First-principles data

According to DFT-PBEsol, Si in Pm-3m has a ν (Hill average) of 0.397, a polycrystalline longitudinal sound velocity of 6.856 km/s, a polycrystalline transverse sound velocity of 2.831 km/s and a Debye temperature from elastic constants of 378.8 K. Measurements on Si (Fd-3m) find a Poisson's ratio of 0.279, a longitudinal speed of sound of 9101 m/s and a transverse speed of sound of 5.39 km/s (single crystal). Measurements on Si (phase not stated) find a Debye temperature of 625 K (100 to 300 K, calorimetric, chosen to fit specific heat at 100-300 K). At the PBEsol+DMFT level, CrV2MoN4 in P-3m1 (-1% biaxial strain in the (0001) plane) shows a calculated energy gap of 0.00 eV. At the SCAN+rVV10 level, C8H9NOS in P-1, No. 2 (remark: doubtful) shows a reciprocal of the direction-averaged inverse hole effective mass of 3.180 m₀. According to PET-MAD-S 1.6+D3(BJ) (machine-learned potential), As2S2Se in R-3m, No. 166 has a V/N of 21.1 A^3/atom. According to SevenNet-0 (machine-learned potential), Fe4CoSn2 in R-3m, No. 166 (at a pressure of 6 GPa) has a V/N of 13.5 A^3/atom. According to r2SCAN+D3(BJ), C4H10N2S4 in P21/c (remark: doubtful) has a reciprocal of the direction-averaged inverse hole effective mass of 1.322 m₀. According to DFT-PBEsol, Pt3Zn4 in R-3m, No. 166 has a V/N of 15.1 A^3/atom. According to DFT-HSE06, Al5P4Sb in R3m, No. 160 (+1.5% [0001] uniaxial strain) has an avg. transverse strain εT of -0.288 %. According to HSE12s, Zr2Hf2PtSe10 in P3m1 (+1.5% uniaxial strain along [11-20]) has a calculated energy gap of 0.60 eV. At the DFT-r2SCAN level, In2NSb in P3m1, No. 156 shows a density of states N(E) averaged over approximately EF ± 0.2 eV of 0.337 states/eV per atom. According to DFT-PBEsol, Pb3SeTe2 in C2/c has a formation energy from the elements of -0.42 eV/atom. According to DFT-PBEsol, ZnSbAs in P3m1, No. 156 (-4.5% biaxial strain in (0001), no Poisson relaxation) has a density of states N(E) averaged over approximately EF ± 0.2 eV of 0.341 states/eV per atom, a ⟨vF⟩ of 10.31 10⁵ m/s, a strain energy of 48.75 meV atom⁻¹ and a ⟨σ∥⟩ (tension positive) of -8.907 GPa. According to DFT-PBEsol, Hg2Zn3S2Se3 in Imm2, No. 44 has a Voigt–Reuss–Hill shear modulus of 21.47 GPa, a Young's modulus (Voigt–Reuss–Hill average) of 57.90 GPa, a ν (Hill average) of 0.348, a polycrystalline longitudinal sound velocity of 3.802 km/s, a polycrystalline transverse sound velocity of 1.836 km/s and a Debye temperature from elastic constants of 214.7 K. According to GFN1-xTB (tight binding), 1T-TiS2 (+2% strain along the [0001] axis, no transverse cell relaxation) (remark: doubtful: it relaxed to a cell whose proportions differ from the given one's by over 8%) has a density of states N(E) averaged over approximately EF ± 0.2 eV of 1.604 states/eV per atom, a ⟨vF⟩ of 0.495 10⁵ m/s, a strain energy of 1.081 meV atom⁻¹ and a stress along the uniaxial loading direction (positive for tension) of 1.272 GPa. According to evGW@r2SCAN, LiScPb2O6 in R3 has a calculated minimum vertical band gap of 2.487 eV. According to DFT-r2SCAN, Mo4IrRhCu2 in P4/mmm (-3% biaxial strain in the (001) plane) has a density of states N(E) averaged over approximately EF ± 0.2 eV of 0.913 states/eV per atom, a strain energy of 33.74 meV atom⁻¹ and a ⟨σ∥⟩ (tension positive) of -13.99 GPa. According to PET-OMat-S (machine-learned potential), ReSTe in P-6m2 (remark: doubtful: it includes the strain energy of another functional's geometry) has a formation energy from the elements of -0.01 eV/atom. At the rVV10 level, C8H7BrO2 in P-1, No. 2 (+2% equibiaxial strain in (001)) shows a CBM effective mass of 6.29 m₀. According to DFT-r2SCAN, Ti3V2Hf3 in Immm, No. 71 (at a pressure of 12 GPa) has a maximum first-shell Ti–neighbour separation r_max of 3.439 Å and a ΔV/V0 of -8.411 %. At the PET-MAD-S 1.6 (machine-learned potential) level, Ta3MoN2 in P3m1, No. 156 (-3% equibiaxial strain in (0001)) shows a strain energy of 25.40 meV atom⁻¹ and a ⟨σ∥⟩ (tension positive) of -10.45 GPa. According to r2SCAN+SOC, Ta3V4 in I4/mmm, No. 139 has a density of states N(E) averaged over approximately EF ± 0.2 eV of 1.553 states/eV per atom. According to DFT-r2SCAN, Cu2In3Si2 in C2/m (remark: doubtful) has a density of states N(E) averaged over approximately EF ± 0.2 eV of 0.318 states/eV per atom. At the DFT-r2SCAN level, MgSnZn2O4 in P2/m shows a V/N of 11.7 A^3/atom. At the DFT (LDA) level, Y2AuMg in Fm-3m, No. 225 (+1% equibiaxial strain in (111)) shows a calculated energy gap of 0.00 eV.